We ran DFT (LDA) on YInCO (P63mc) and found that its calculated band gap is 1.25 eV.
When Rb2Ag2ThO4 (C2/m, no. 12) is calculated with DFT-PBEsol (remark: without LO-TO splitting), the highest zone-center phonon is 620 cm-1.
When Cs2BaSrAsSb (Pmm2, no. 25) is calculated with EV93, the calculated band gap is 1.42 eV.
We ran r2SCAN+D3(BJ) on CsRbN3I (P42_12, no. 90) and found that its volume is 28.0 Å³/atom.
We ran DFT-PBEsol on delafossite AgAlO2 (R-3m, no. 166) (biaxially strained by +2.4% in the (10-10) plane) and found that its lowest optical phonon at the zone centre (negative if imaginary) is 101.9 cm⁻¹, its mean electronic relative permittivity is 6.106 and its long-wavelength refractive index (mean over directions) is 2.471.
We ran DFT-HSE06 on Sr4Zn (I4/mmm, no. 139) and found that its bulk modulus is 15 GPa.
When Ge4SF6 (R3, no. 146) is calculated with mTASK, the calculated smallest direct gap is 4.912 eV.
We ran DFT-r2SCAN on Sr3Ga3Ge2SbO14 (P321) (+3% biaxial strain in the (0001) plane) and found that its calculated smallest direct gap is 3.799 eV.
We ran DFT-PBEsol on TiTaMo2 (Fm-3m, no. 225) and found that its volume is 15.8 Å³/atom.
We ran r2SCAN+D3(BJ) on ZrSn2S3Se3 (P3m1) (-0.5% biaxial strain in the (0001) plane) and found that its lattice constant a is 3.726 Å, its lattice constant c is 18.26 Å, its density is 5.006 g/cm³, its mean distance to the nearest neighbour is 2.627 Å, its shortest distance from Se to its first shell of neighbours is 2.679 Å and its longest distance from Se to its first shell of neighbours is 2.684 Å.
We ran DFT-PBEsol on YLuGe2O7 (C2) (remark: doubtful: the cell and its end members may not have kept one structure) and found that its energy of mixing from Lu2Ge2O7 and Y2Ge2O7 in the C2/m structure is -3.011 meV/atom.
We ran rVV10 on Hf2TiSe3Te3 (P3m1, no. 156) (ε = +4.5% along [11-20], all other strain components zero) (remark: without LO-TO splitting) and found that its highest zone-center phonon is 231 cm-1.
When Hg2Cd4TeSSe4 (Cm) is calculated with HSE03, the electron effective mass is 0.06 m_e.
We ran DFT-r2SCAN on alpha-BeO (ε = +2% along [1-100], all other strain components zero) and found that its mean distance to the nearest neighbour is 1.652 Å, its shortest distance from Be to its first shell of neighbours is 1.652 Å and its longest distance from Be to its first shell of neighbours is 1.664 Å.
We ran GFN1-xTB (tight binding) on Sn2SiGe5 (Cm, no. 8) (biaxially strained by +3% in the (001) plane, cell otherwise fixed) and found that its lowest optical phonon at the zone centre (negative if imaginary) is 43.57 cm⁻¹.
We ran vdW-DF2 on B2AsSb (R3m, no. 160) and found that its calculated smallest direct gap is 1.481 eV.
When LuScCu4O8 (I-4) is calculated with DFT-HSE06, the formation energy is -1.63 eV/atom.
We ran DFT-PBEsol on AgAl3 (C2/c) (on the lattice of CuAl3) and found that its density of states within about 0.2 eV of the Fermi level is 0.345 states/eV per atom.
We ran HISS on Y2Co2CSi2 (C2/m, no. 12) (under an applied pressure of 1.5 GPa) and found that its calculated band gap is 0.00 eV.
When NaCl-type CaTe (biaxially strained by +4.5% in the (110) plane) is calculated with DFT-PBEsol, the energy relative to the unstrained cell is 28.98 meV/atom and the mean in-plane stress, positive in tension is 3.129 GPa.
When BaPb2SnTe4 (P2/m) is calculated with SevenNet-l3i5 (machine-learned potential), the bulk modulus is 32 GPa.
We ran PET-OMat-S (machine-learned potential) on Y2TeS (R3m, no. 160) and found that its lowest optical phonon at the zone centre (negative if imaginary) is 120.2 cm⁻¹.
When Cd4ZnTe5 (I-4m2, no. 119) is calculated with Stillinger-Weber (force field), the shear modulus (Hill average) is 19.77 GPa, the Young's modulus (Hill average) is 51.67 GPa, the elastic constant C11 is 75.55 GPa, the elastic constant C12 is 25.83 GPa, the elastic constant C13 is 33.50 GPa and the elastic constant C33 is 64.53 GPa.
When Zr6AuP2 (P-62m, no. 189) is calculated with PET-OMat-S (machine-learned potential), the volume is 19.7 Å³/atom.
When Ti3TaN (Pm-3m) is calculated with r2SCAN+SOC, the formation energy is -0.81 eV/atom.
We ran rev-vdW-DF2 on Ba2AgCu (P4/mmm) (remark: doubtful: it includes the strain energy of another functional's geometry) and found that its formation energy is -0.13 eV/atom.
When Au5Cu (P4/mmm, no. 123) is calculated with SOGGA, the density of states within about 0.2 eV of the Fermi level is 0.266 states/eV per atom.
When AuSnIn2 (Pm, no. 6) (constrained to the AuAgIn2 lattice) is calculated with DFT-r2SCAN, the mean distance to the nearest neighbour is 2.783 Å and the mean distance from the Sn site to its 9 nearest neighbours is 2.942 Å.
When HfCo3B (Pm-3m) is calculated with DFT-HSE06, the density of states within about 0.2 eV of the Fermi level is 0.093 states/eV per atom, the shear modulus (Hill average) is 122.9 GPa, the Young's modulus (Hill average) is 315.9 GPa, the elastic constant C11 is 474.2 GPa, the elastic constant C12 is 131.1 GPa and the elastic constant C44 is 98.02 GPa.
When HfMoTi2Si4 (Pm, no. 6) is calculated with DFT-HSE06, the calculated band gap is 0.00 eV.
We ran DFT-HSE06 on Mg2Os2P (P4/mbm, no. 127) and found that its density of states within about 0.2 eV of the Fermi level is 0.153 states/eV per atom.
We ran TASK on TaNiAs (P-62m, no. 189) and found that its density of states within about 0.2 eV of the Fermi level is 0.481 states/eV per atom.